According to r²SCAN, CaAu₂Zn₂Ga (space group No. 164) (remark: metallic, and in good metals electrons carry most of the heat) has a bulk over shear modulus of 3.76, a longitudinal sound speed of 3.23 km/s, a transverse sound speed of 1.43 km/s, a mean sound speed of 1.62 km/s, a Debye temperature of 180 K and a minimum lattice thermal conductivity of 0.47 W/(m K).
According to r2SCAN+rVV10, Rb₃TeF (space group No. 221) has a bulk over shear modulus of 1.60, a longitudinal sound speed of 3.18 km/s, a transverse sound speed of 1.86 km/s, a mean sound speed of 2.06 km/s, a Debye temperature of 192 K and a minimum lattice thermal conductivity of 0.37 W/(m K).
At the r2SCAN+rVV10 level, Ho(OH)₂Cl (space group No. 11) shows a bulk over shear modulus of 1.91, a longitudinal sound speed of 4.29 km/s, a transverse sound speed of 2.38 km/s, a mean sound speed of 2.65 km/s, a Debye temperature of 351 K and a minimum lattice thermal conductivity of 0.99 W/(m K).
According to r2SCAN+rVV10, C₁₅H₁₆O₄S (space group No. 2) has a bulk over shear modulus of 2.51, a longitudinal sound speed of 3.49 km/s, a transverse sound speed of 1.78 km/s, a mean sound speed of 2.00 km/s, a Debye temperature of 283 K and a minimum lattice thermal conductivity of 0.89 W/(m K).
At the r²SCAN level, Zr₃Ru₄Ga (space group No. 166) (remark: metallic, and in good metals electrons carry most of the heat) shows a bulk over shear modulus of 2.30, a longitudinal sound speed of 5.76 km/s, a transverse sound speed of 3.02 km/s, a mean sound speed of 3.38 km/s, a Debye temperature of 396 K and a minimum lattice thermal conductivity of 1.0 W/(m K).
According to r²SCAN, Ca₂Pd₅Bi (space group No. 107) (remark: metallic, and in good metals electrons carry most of the heat) has a bulk over shear modulus of 4.51, a longitudinal sound speed of 3.39 km/s, a transverse sound speed of 1.40 km/s, a mean sound speed of 1.59 km/s, a Debye temperature of 177 K and a minimum lattice thermal conductivity of 0.49 W/(m K).
According to r²SCAN, Zr₆NiTe₂ (space group No. 189) (remark: metallic, and in good metals electrons carry most of the heat) has a bulk over shear modulus of 1.82, a longitudinal sound speed of 5.30 km/s, a transverse sound speed of 2.99 km/s, a mean sound speed of 3.32 km/s, a Debye temperature of 357 K and a minimum lattice thermal conductivity of 0.82 W/(m K).
At the r²SCAN level, CuMgP₂O₇ (space group No. 5) shows a bulk over shear modulus of 2.09, a longitudinal sound speed of 7.36 km/s, a transverse sound speed of 3.98 km/s, a mean sound speed of 4.44 km/s, a Debye temperature of 600 K and a minimum lattice thermal conductivity of 1.8 W/(m K).
According to r2SCAN+rVV10, C6H14Cl6N2Pt (space group R-3m) has a bulk over shear modulus of 2.40, a longitudinal sound speed of 3.47 km/s, a transverse sound speed of 1.80 km/s, a mean sound speed of 2.01 km/s, a Debye temperature of 270 K and a minimum lattice thermal conductivity of 0.80 W/(m K).
According to r²SCAN, BaCu(PO₄)Cl (space group No. 19) has a bulk over shear modulus of 1.86, a longitudinal sound speed of 4.91 km/s, a transverse sound speed of 2.75 km/s, a mean sound speed of 3.06 km/s, a Debye temperature of 364 K and a minimum lattice thermal conductivity of 0.93 W/(m K).
At the r²SCAN level, Sc₂Au₃Al (space group No. 164) (remark: metallic, and in good metals electrons carry most of the heat) shows a bulk over shear modulus of 4.45, a longitudinal sound speed of 3.81 km/s, a transverse sound speed of 1.58 km/s, a mean sound speed of 1.79 km/s, a Debye temperature of 203 K and a minimum lattice thermal conductivity of 0.56 W/(m K).
At the r²SCAN level, La₂MgNi₄Ga₃ (space group No. 115) (remark: metallic, and in good metals electrons carry most of the heat) shows a bulk over shear modulus of 6.72, a longitudinal sound speed of 4.04 km/s, a transverse sound speed of 1.43 km/s, a mean sound speed of 1.62 km/s, a Debye temperature of 185 K and a minimum lattice thermal conductivity of 0.56 W/(m K).
At the r²SCAN level, Rh₂VSi (space group No. 63) (remark: metallic, and in good metals electrons carry most of the heat) shows a bulk over shear modulus of 2.14, a longitudinal sound speed of 6.42 km/s, a transverse sound speed of 3.45 km/s, a mean sound speed of 3.85 km/s, a Debye temperature of 482 K and a minimum lattice thermal conductivity of 1.3 W/(m K).
At the r²SCAN level, HfPdAu (space group No. 129) (remark: metallic, and in good metals electrons carry most of the heat) shows a bulk over shear modulus of 2.67, a longitudinal sound speed of 4.16 km/s, a transverse sound speed of 2.08 km/s, a mean sound speed of 2.34 km/s, a Debye temperature of 268 K and a minimum lattice thermal conductivity of 0.69 W/(m K).
At the r2SCAN+rVV10 level, Tl₃BSe₃ (space group No. 11) shows a bulk over shear modulus of 3.03, a longitudinal sound speed of 2.06 km/s, a transverse sound speed of 0.99 km/s, a mean sound speed of 1.11 km/s, a Debye temperature of 110 K and a minimum lattice thermal conductivity of 0.25 W/(m K).
At the r²SCAN level, Ca₃WO₆ (space group No. 148) shows a bulk over shear modulus of 2.25, a longitudinal sound speed of 6.28 km/s, a transverse sound speed of 3.32 km/s, a mean sound speed of 3.71 km/s, a Debye temperature of 460 K and a minimum lattice thermal conductivity of 1.2 W/(m K).
According to r²SCAN, ScIr₄Ga₃ (space group No. 123) (remark: metallic, and in good metals electrons carry most of the heat) has a bulk over shear modulus of 2.78, a longitudinal sound speed of 4.75 km/s, a transverse sound speed of 2.34 km/s, a mean sound speed of 2.63 km/s, a Debye temperature of 321 K and a minimum lattice thermal conductivity of 0.89 W/(m K).
According to r²SCAN, Fe5Co6Si (space group Immm) (remark: metallic, and in good metals electrons carry most of the heat) has a bulk over shear modulus of 1.70, a longitudinal sound speed of 6.70 km/s, a transverse sound speed of 3.85 km/s, a mean sound speed of 4.27 km/s, a Debye temperature of 567 K and a minimum lattice thermal conductivity of 1.6 W/(m K).
At the r²SCAN level, SnGe (space group P63mc) (remark: metallic, and in good metals electrons carry most of the heat) shows a bulk over shear modulus of 1.50, a longitudinal sound speed of 4.32 km/s, a transverse sound speed of 2.56 km/s, a mean sound speed of 2.84 km/s, a Debye temperature of 276 K and a minimum lattice thermal conductivity of 0.56 W/(m K).
According to r2SCAN+U+rVV10, CsMnI₃ (space group No. 194) has a bulk over shear modulus of 2.90, a longitudinal sound speed of 2.19 km/s, a transverse sound speed of 1.06 km/s, a mean sound speed of 1.20 km/s, a Debye temperature of 104 K and a minimum lattice thermal conductivity of 0.21 W/(m K).
At the r2SCAN+rVV10 level, C₉H₁₂ClN (space group No. 2) shows a bulk over shear modulus of 2.62, a longitudinal sound speed of 3.83 km/s, a transverse sound speed of 1.93 km/s, a mean sound speed of 2.16 km/s, a Debye temperature of 304 K and a minimum lattice thermal conductivity of 0.95 W/(m K).
At the r²SCAN level, Y₂Ni₇ (space group No. 166) (remark: metallic, and in good metals electrons carry most of the heat) shows a bulk over shear modulus of 2.34, a longitudinal sound speed of 5.48 km/s, a transverse sound speed of 2.86 km/s, a mean sound speed of 3.20 km/s, a Debye temperature of 397 K and a minimum lattice thermal conductivity of 1.1 W/(m K).
At the r²SCAN level, CoRh₃Al₄ (space group No. 123) (remark: metallic, and in good metals electrons carry most of the heat) shows a bulk over shear modulus of 1.73, a longitudinal sound speed of 6.87 km/s, a transverse sound speed of 3.93 km/s, a mean sound speed of 4.36 km/s, a Debye temperature of 556 K and a minimum lattice thermal conductivity of 1.5 W/(m K).
According to r2SCAN+U, CeMoBO6 (space group P21/c) has a bulk over shear modulus of 2.37, a longitudinal sound speed of 5.32 km/s, a transverse sound speed of 2.76 km/s, a mean sound speed of 3.09 km/s, a Debye temperature of 395 K and a minimum lattice thermal conductivity of 1.1 W/(m K).